First-principles data

According to PBEsol, Tl5Ir2Ba (Immm) (1.5 GPa) has a density of states within about 0.2 eV of the Fermi level of 0.459 states/eV per atom.

At the PBEsol level, D022-Ni3Ti shows a density of states within about 0.2 eV of the Fermi level of 0.791 states/eV per atom and a mean Fermi velocity of 2.171 10⁵ m/s.

According to WC, In2Cu (P-3m1) has a density of states within about 0.2 eV of the Fermi level of 0.387 states/eV per atom.

According to OFR2, TaPt6Sn (P4/mmm) (-4.5% biaxial strain in the (001) plane) has a density of states within about 0.2 eV of the Fermi level of 0.627 states/eV per atom, an energy relative to the unstrained cell of 80.30 meV/atom and a mean in-plane stress, positive in tension of -19.43 GPa.

According to r²SCAN+D3(BJ)-ATM, Mg2Sc6O (Fm-3m) (-2.4% biaxial strain in the (001) plane) has a density of states within about 0.2 eV of the Fermi level of 0.968 states/eV per atom, an energy relative to the unstrained cell of 8.557 meV/atom and a mean in-plane stress, positive in tension of -2.915 GPa.

According to rSCAN, Nb2CrB6 (P6/mmm) has a density of states within about 0.2 eV of the Fermi level of 0.302 states/eV per atom, a spin polarisation near the Fermi level of 25.96 % and a largest spin moment on one atom of 2.587 μB.

At the MS-B86bl level, Lu3As2Se (P-3m1) (remark: doubtful: the cell isn't fully relaxed) shows a density of states within about 0.2 eV of the Fermi level of 0.233 states/eV per atom.

According to r²SCAN, CoRu4V5 (P4/mmm) (remark: doubtful: the average over energy may be far from the value at the Fermi level itself, and can even change the other way) has a density of states within about 0.2 eV of the Fermi level of 0.889 states/eV per atom.

According to MS1, MnNi3Se2S2 (Cmm2) (on the lattice of CoNi3Se2S2) has a density of states within about 0.2 eV of the Fermi level of 0.614 states/eV per atom.

At the WC level, InAu2Ti (P4/mmm) shows a density of states within about 0.2 eV of the Fermi level of 0.573 states/eV per atom, a mean Fermi velocity of 5.455 10⁵ m/s, a spin polarisation near the Fermi level of 9.36 % and a largest spin moment on one atom of 0.516 μB.

According to HISS, Mo2WTe6 (C2/m) (remark: doubtful: the average over energy may be far from the value at the Fermi level itself, and can even change the other way) has a density of states within about 0.2 eV of the Fermi level of 0.447 states/eV per atom.

At the GFN1-xTB (tight binding) level, WSi4C5 (R3m) shows a density of states within about 0.2 eV of the Fermi level of 0.116 states/eV per atom.

At the PBEsol level, Cu3AgMo2Nb2 (P4mm) (ε_biax = +1.6% in the (001) plane, all other strains zero) shows a density of states within about 0.2 eV of the Fermi level of 0.774 states/eV per atom, an energy relative to the unstrained cell of 9.012 meV/atom and a mean in-plane stress, positive in tension of 6.177 GPa.

At the WC level, SrPdCuZn (R3m) shows a density of states within about 0.2 eV of the Fermi level of 0.413 states/eV per atom and a mean Fermi velocity of 6.542 10⁵ m/s.

According to r²SCAN+rVV10, Zn4Pt5Fe (P4/mmm) has a density of states within about 0.2 eV of the Fermi level of 0.324 states/eV per atom, a spin polarisation near the Fermi level of -33.78 %, a largest spin moment on one atom of 3.365 μB and an orbital moment of the most magnetic element of 0.066 μB.

According to PBEsol, Sn2Cu3Co3 (Pmmm) (ε = +2% along [010], all other strain components zero) has a density of states within about 0.2 eV of the Fermi level of 1.038 states/eV per atom, a spin polarisation near the Fermi level of -46.41 %, a largest spin moment on one atom of 0.949 μB, an energy relative to the unstrained cell of 3.393 meV/atom and a uniaxial stress, positive in tension of 3.651 GPa.